Simulation summary

When C7H13ClN2O5 (P21/c) (+2.4% shear strain between [001] and [010]) is calculated with LDA, the shear stress is 0.109 GPa.
We ran r2SCAN+D3(BJ) on HfTiSSe2Te (Pm) (+6.75% shear strain between [001] and [010]) and found that its shear stress is 2.916 GPa.
We ran PBEsol on Ta2MoO8 (Cmm2) (+4.5% shear strain between [010] and [001]) and found that its shear stress is 2.451 GPa.
We ran PBEsol on AuIn2 (Fm-3m) (+5.4% shear strain between [001] and [110]) and found that its shear stress is 1.487 GPa.
We ran LDA on Ga2NSb (P3m1) (+3% shear strain between [1-100] and [0001]) and found that its shear stress is 0.553 GPa.